Calculated properties

r2SCAN gives rhombohedral dysprosium oxyfluoride (remark: 4f moments left out) a total magnetic moment per atom of 0.00 Bohr magnetons per atom.